Calculated properties

1. BaCu$_2$O$_4$ [Cmmm], temperature: 300: Boltzmann equation in r2SCAN+U κ$_l$,avg (300 K, phonon BTE, r2SCAN+U) 10.05 W m-1 K-1, r2SCAN+U phonon thermal conductivity at 300 K in the direction of poorest heat conduction 2.96 W m-1 K-1, lattice thermal conductivity anisotropy κ$_{max}$/κ$_{min}$ at 300 K (r2SCAN+U) 7.9, r2SCAN+U average phonon linewidth-to-frequency ratio at 300 K 1.7 %, κ$_C$/(κ$_P$ + κ$_C$) at T = 300 K (r2SCAN+U phonon BTE) 5.47 %
2. Sc2SiS [I41/amd], (001) surface: DFT (r2SCAN) work function 4.17 eV